Calculated properties

With optB88-vdW//r2SCAN+rVV10, we obtain for the reaction N-H* + MoOCl4 → N-MoOCl3* + HCl on NH-functionalized TiN(111) with all sites of the next N plane taken by NH (surface cell area 0.93 nm²) (remark: not checked against measurements) an E(separated products) − E(separated reactants) of -0.69 eV and a reaction energy from the separated reactants to the separated products, with the surface annealed of -1.27 eV.
With rev-vdW-DF2//r2SCAN+rVV10, we obtain for the reaction O-[C3H9Si]* + ZrCp(NMe2)3 → O-Zr(C5H5)(NMe2)2* + [C3H9Si]NMe2 (ZrCp(NMe2)3 = (cyclopentadienyl)tris(dimethylamido)zirconium) at a full inhibitor layer of (dimethylamino)trimethylsilane (bound by SiMe3(NMe2) + H* → SiC3H9* + C2H7N; 2.5 per nm²) on amorphous HfO2 with 6.7 OH per nm² (1.19 nm² cell) (remark: not checked against measurements; one patch of a glass that a learned potential made) an E(separated products) − E(separated reactants) of 0.12 eV.